Formula; Theory; Energy relative to the P3221 structure [meV/atom]
alpha-PbO2-type germanium dioxide; rigid-ion Morse (force field); 10.08